Calculated properties

| Formula | Space group | Functional | Result |
|---|---|---|---|
| copper chromium tungsten oxide (CuCr₂WO₈) | No. 65 | r2SCAN+U | absolute value of eQV_zz/h at the chromium nucleus 18.3 MHz; highest zero-field quadrupole resonance frequency of the Cr nuclei 9.86 MHz; V_zz(W) 10.7 ×10²¹ V/m²; EFG asymmetry (W) 0.31 |
| C₂GeHf₄In | No. 187 | r2SCAN meta-GGA | absolute value of eQV_zz/h at the germanium nucleus 98.8 MHz; highest zero-field quadrupole resonance frequency of the Ge nuclei 16.5 MHz; V_zz(C) 0.18 ×10²¹ V/m²; EFG asymmetry (C) 0.00 |